## AlInTi4C2 (P-6m2), -1.5% biaxial strain in the (0001) plane
GGA-PBEsol results
lattice constant a: 3.029 Å
unit-cell edge length c: 13.91 Å

## SnGeSiN4 (Pm), Al substituting for Sn (site 1 of 2), 1 in 4
GGA-PBE results
lattice constant a: 7.995 Å
cell length b: 3.122 Å
unit-cell edge length c: 8.229 Å
average distance from the dopant site to its 4 nearest neighbors: 1.869 Å
per-atom volume change ΔV/V0: -1.732 %

## Ge3Si5 (Cm), Bi-on-Ge substitution (site 3 of 3), dopant: Bi, 16.7%
GGA-PBE results
lattice constant a: 13.26 Å
cell length b: 3.998 Å
unit-cell edge length c: 6.935 Å
average distance from the dopant site to its 4 nearest neighbors: 2.697 Å
per-atom volume change ΔV/V0: 4.386 %

## InZnScO4 (R3m)
LDA results
lattice constant a: 3.362 Å
unit-cell edge length c: 26.05 Å

## RuZrSr2O6 (I4/m), F-on-O substitution (4-fold site), dopant: F, 8.33%
r²SCAN results
lattice constant a: 5.687 Å
unit-cell edge length c: 8.162 Å
average distance from the dopant site to its 2 nearest neighbors: 2.165 Å
per-atom volume change ΔV/V0: 1.193 %

## W2B (ditungsten boride) (I4/mcm), C-on-B substitution, dopant: C, 25%
GGA-PBEsol results
lattice constant a: 5.495 Å
unit-cell edge length c: 4.788 Å
average distance from the dopant site to its 10 nearest neighbors: 2.360 Å
per-atom volume change ΔV/V0: -0.914 %

## ZnSnCTe (R3m)
GGA-PBEsol results
lattice constant a: 3.817 Å
unit-cell edge length c: 20.16 Å
density: 6.339 g/cc
average nearest-neighbour interatomic distance: 2.210 Å
shortest interatomic contact: 2.002 Å

## AlScInYN4 (Cm)
GGA-PBE results
lattice constant a: 12.53 Å
cell length b: 3.507 Å
unit-cell edge length c: 6.098 Å
density: 4.663 g/cc
average nearest-neighbour interatomic distance: 2.029 Å
β angle of the conventional unit cell: 118.1 degrees

## Ni2GeSi (Pmn2_1)
GGA-PBEsol results
lattice constant a: 3.363 Å
cell length b: 5.257 Å
unit-cell edge length c: 5.641 Å
density: 7.263 g/cc
average nearest-neighbour interatomic distance: 2.295 Å
shortest interatomic contact: 2.256 Å

## VTaC (P3m1)
GGA-PBE results
lattice constant a: 3.025 Å
unit-cell edge length c: 4.743 Å
density: 10.77 g/cc
average nearest-neighbour interatomic distance: 2.097 Å
shortest interatomic contact: 2.056 Å

## In3AlSe4, Hg-on-In substitution (site 2 of 3) in a sheet, 1 in every 9 substituted
r²SCAN results
lattice constant a: 5.727 Å
cell length b: 8.002 Å
separation of the outermost nuclei along the surface normal: 3.465 Å
average distance from the dopant site to its 4 nearest neighbors: 2.773 Å
per-atom area change ΔA/A0: -0.324 %

## InGa3TeSe3 (P3m1)
PBE+D3(BJ) results
lattice constant a: 3.921 Å
unit-cell edge length c: 16.21 Å

## 4H-cadmium iodide, Te-on-I substitution (site 1 of 2), 1 in every 16 substituted
PBE+D3(BJ) results
lattice constant a: 4.218 Å
unit-cell edge length c: 13.66 Å
average distance from the dopant site to its 3 nearest neighbors: 2.914 Å
per-atom volume change ΔV/V0: -0.974 %

## C16 RhZr2, Au-on-Rh substitution, 1 in every 8 substituted
r²SCAN results
lattice constant a: 6.542 Å
unit-cell edge length c: 5.596 Å
average distance from the dopant site to its 10 nearest neighbors: 2.858 Å
per-atom volume change ΔV/V0: 0.408 %

## CoNiGe2Si2 (R-3m)
GGA-PBEsol results
lattice constant a: 3.862 Å
unit-cell edge length c: 19.09 Å
density: 6.447 g/cc
average nearest-neighbour interatomic distance: 2.339 Å
shortest interatomic contact: 2.321 Å

## Cs2Mg2Br3I3 (P-6m2)
GGA-PBEsol results
lattice constant a: 7.940 Å
unit-cell edge length c: 6.724 Å